Computed values

Crystal & Space group & Theory & Result \\
\hline
Y2H2S & P-3m1 & r2SCAN & density of states at the Fermi level 0.14 per eV per atom \\
Ti2FeNiPt2Ga2 & P-4m2 & r2SCAN & largest on-site spin moment (sphere-integrated) 2.30 μ_B \\
orthorhombic Li$_{7}$N$_{2}$Br & No. 65 & r2SCAN & hole eff. mass (a direction) 1.3 mₑ; hole effective mass along the b axis 1.6 mₑ; effective mass of holes in the c direction 4.3 mₑ \\
monoclinic RuNaRbO$_{4}$ & No. 11 & HSE06 & magnitude of the largest Ru magnetic moment within atomic spheres 0.82 μ_B; magnitude of the largest O magnetic moment within atomic spheres 0.18 μ_B \\